DFT results

trigonal Cd₃Mg₃S₂Se₄ in P3m1, substitutional Cl impurity at the S site (next to 4 Mg), 1/8 substitution by r2SCAN (remark: doubtful: the moment doesn't fit the electron count, so bands are partly filled on this k-mesh) => total spin magnetic moment of the cell 0.529 μB, maximum spin magnetic moment on a single atom 0.018 μB
rhombohedral copper gallium titanium oxide (CuGaTi₂O₆) in R3, substitutional Pd impurity at the Cu site, 1/4 substitution by r2SCAN => total spin magnetic moment of the cell 1.001 μB, maximum spin magnetic moment on a single atom 0.838 μB
rhombohedral lanthanum zinc platinum oxide (La₂ZnPtO₆) in R3̄, (112̄0) facet, 11.4 Å thick by vdW-DF3-opt1 => calculated min. direct gap 0.762 eV
orthorhombic Sr₄Mg₃ intermetallic in Cmmm, substitutional Cd impurity at the Mg site, 1/12 substitution by PET-OMat-S (machine-learned potential) => ΔE_sub -0.29 eV
rhombohedral Ag₅Al₃ intermetallic in R3m, (112̄0) facet, 5.8 Å thick by HSE06 => calculated electronic band gap 0.00 eV
orthorhombic BaBF₅ in Pmn2₁ by evGW@r2SCAN => calculated largest energy gap near the Fermi level 12.47 eV, calculated E_LUMO − E_HOMO 12.47 eV
tetragonal V₄WIr₅ intermetallic in P4/mmm, (110) facet, 7.7 Å thick by r2SCAN => average nearest-neighbor distance 2.577 Å, distance between the top and bottom atomic planes of the slab 5.750 Å, closest atom–atom distance 2.544 Å
Ca5Pd4Au in P4/mmm, (110) surface, 9.9 Å film by HSE06 => calculated electronic band gap 0.00 eV
tetragonal Ba₂SnBi₂ intermetallic in P4/mbm, (100) facet, 21.0 Å thick by LDA (remark: doubtful) => density of electronic states g(E) within roughly 0.2 eV on either side of the Fermi level 0.486 states/eV per atom
Sr2In2Bi2As in C2/m, neutral As vacancy, 28-atom cell by r2SCAN => displacement d_max of the most displaced host atom 0.498 Å
(101)-oriented tetragonal ordered Ba₀.₈Sr₀.₂Zn surface in P4/mmm, 11.6 Å thick by rev-vdW-DF2 (remark: doubtful) => density of electronic states g(E) within roughly 0.2 eV on either side of the Fermi level 0.907 states/eV per atom
hexagonal YH3O3 in P63/m, (0001) surface, 3.5 Å film by vdW-DF3-opt1 => ionization potential 6.08 eV
YRuGa5 in P4/mmm, Co substituting for Ru, 1 in 4 by r2SCAN-L (remark: doubtful: it includes the strain energy of another functional's geometry) => ΔE_sub 0.21 eV
yttrium zirconium arsenide (YZrAs), film, in (100) orientation,, ≈8-Å-thick layer with the outermost Y substituted by Tb, indices in the ordered crystal's lattice basis by PBEsol => net spin moment 1.14 μB per atom
orthorhombic Mg₂SiO₄ in Cmc2₁, substitutional Ru impurity at the Si site, 1/6 substitution by BLYP (remark: doubtful: differences from other cells or methods may come from unequal k-meshes, smearings or other settings) => maximum spin magnetic moment on a single atom 1.392 μB
monoclinic Cd₄SeS₂Te in Cm by PET-OMAD-S+D3(BJ) (machine-learned potential) => formation energy from the elements -0.50 eV atom⁻¹
FrInO2 in I-42d by r2SCAN+rVV10 => atomic volume 21.4 A^3/atom
tetragonal Cd₂ZnMgLi₄As₄ in I4̄2m by rVV10 (remark: doubtful: it includes the strain energy of another functional's geometry) => enthalpy of mixing ΔH_mix from the P4̄m2 end members Li₂MgCdAs₂ and Li₂ZnCdAs₂ 1.485 meV per atom
trigonal hafnium vanadium sulfide (HfVS₄) in P3̄m1 by HSE06+D3(BJ) => density of electronic states g(E) within roughly 0.4 eV on either side of the Fermi level 0.050 states/eV per atom, spin polarisation of the electronic states near the Fermi level 59.90 %, maximum spin magnetic moment on a single atom 1.170 μB
monoclinic lanthanum yttrium lutetium oxide (LaY₂Lu₃O₉) in Cm, neutral Lu-on-Y antisite defect (site 1 of 2), supercell of 30 atoms by HSE06 => calculated largest energy gap near the Fermi level 5.281 eV, calculated E_LUMO − E_HOMO 5.281 eV
tetragonal TiTaMn intermetallic in I4mm by r2SCAN => atomic volume 14.9 A^3/atom
orthorhombic Mg₅Zn₂In intermetallic in Fmmm, substitutional Cd impurity at the In site, 1/4 substitution by PBEsol => density of electronic states g(E) within roughly 0.4 eV on either side of the Fermi level 0.364 states/eV per atom
triclinic SnSb₂TeSe₃ in P1 by r2SCAN+rVV10 => calculated electronic band gap 0.19 eV
Bi2Se2Te in R3m, sheet, 1 layer by HISS (remark: doubtful) => EA 4.42 eV